Simulation summary

[PBE] GaAl3N3P (P3m1), (11-20) surface, 8.2 Å film: mean nearest-neighbour distance = 1.928 Å, slab thickness between the outermost nuclei = 8.186 Å, shortest interatomic distance = 1.785 Å
[PBE+D3(BJ)] dibismuth tritelluride (R3̄m, No. 166), two-dimensional crystal, number of layers: 1: heat of formation = -0.14 eV/atom
[PBE] NaH (Fm-3m): εs = 9.9
[r2SCAN] Mg₃As₂P₄ (P4̄3m, No. 215): heat of formation = -0.16 eV/atom
[PBE] Zr3CN2 (Immm), (001) surface, 9.9 Å film: mean nearest-neighbour distance = 2.238 Å, slab thickness between the outermost nuclei = 7.992 Å, shortest interatomic distance = 2.186 Å
[LDA] potassium sodium germanide (KNaGe₇) (P3m1, No. 156), (112̄0) surface, 9.4-Å-thick slab (remark: doubtful: it includes the strain energy of another functional's geometry): γ_surf = 0.56 J m⁻²
[PBEsol] holmium(III) nitride (Fm3̄m, No. 225): lattice parameter a = 4.780 Å, crystallographic density Dx = 10.88 g/cm³, mean nearest-neighbour distance = 2.390 Å, shortest interatomic distance = 2.390 Å; vs lab value: a = 4.874 Å (NaCl type), density = 10.19 g/cm³ (X-ray density)
[SevenNet-0 (machine-learned potential)] rutile GeO2 (P42/mnm), (100) surface, 8.9 Å film: γ_surf = 0.78 J m⁻²
[r²SCAN+D3(BJ)] InGaS2 (R3m), sheet, 1 layer (remark: doubtful): E_vac − E_VBM = 6.80 eV
[r²SCAN+D3(BJ)] sodium lithium selenide (NaLiSe) (F4̄3m, No. 216): atomic volume = 21.7 Å³ per atom
[SevenNet-0 (machine-learned potential)] SnGeO4 (P21/c), (001) surface, 5.1 Å film: γ_surf = 1.14 J m⁻²
[PBE] RuO2 (P42/mnm): electronic density of states near the Fermi level (within about 0.4 eV) = 0.678 states/eV per atom